Formula & Symmetry & Theory & Mean E$_{vac}$ for a set of vacancies [eV] \\
\hline
Ni$_{5}$Co$_{5}$Fe$_{2}$ & #123 & DFT-r2SCAN & 1.68 \\
Hf$_{5}$Si$_{3}$ & #193 & DFT-r2SCAN & 2.26 \\
Ho2Ta3Ge4 & P21/c & DFT-r2SCAN & 2.40 \\
Cu$_{4}$PtEr & #160 & DFT-r2SCAN & 1.25 \\
Al$_{6}$CoFe$_{5}$ & #10 & DFT-r2SCAN & 0.63 \\
Sn$_{5}$Ac & #191 & DFT-r2SCAN & 0.26 \\
LaScCu2Si2 & P-3m1 & DFT-r2SCAN & 1.84 \\
Al$_{7}$Zn$_{5}$ & #25 & DFT-r2SCAN & 0.46 \\
PtNi$_{2}$ & #141 & DFT-r2SCAN & 1.18 \\
Tm₄Ge₃Si & Pmm2 & DFT-r2SCAN & 1.82 \\
In$_{2}$PdLa & #63 & DFT-r2SCAN & 1.09 \\
Mg$_{3}$Sc & #225 & DFT-r2SCAN & 0.72 \\